## cassiterite (SnO₂), In dopant on a Sn site (InSn), charge 0, spin 1/2, about Cs symmetry, nucleus: Sn with 6 O at 2.06 to 2.08 Å, 4.78 Å from the atom with the most spin, mean of 2 alike
DD-PBE0 on HSE06 geometries results
site spin magnetisation (Voronoi-cell integration): 0.000 electrons

## OH adsorbed on a (111) rhodium surface already carrying 1.9 ethylcyclopentadienyl ligands per square nanometer, periodic surface cell of 1.57 square nanometres
rev-vdW-DF2 results
remark: this method missed its lab check on clean surfaces; the clean surface's cell may differ in width
adsorption energy relative to that on the clean surface (positive = destabilized): -0.01 eV